{"formula": "amorphous Al2SiO5", "case": "reaction Al-O + NH3 → Al-NH2 + H-O of one molecule with one Al-O bond, at one 1.8 Å bond picked as typical, with the attacked Al bonded to 4 O, and the leaving O to 3 Al at angles of 123° and 127° to the bond, in the product", "xc": "r²SCAN+rVV10", "remark": "a learned potential made the glass; other bonds change too; the attacked bond doesn't fully break", "distance from the attacked Al to the leaving O [Å]": 1.98, "distance from the attacked Al to the molecule's N [Å]": 1.94, "distance from the molecule's N to the transferred H [Å]": 2.62, "distance from the leaving O to the transferred H [Å]": 1.01}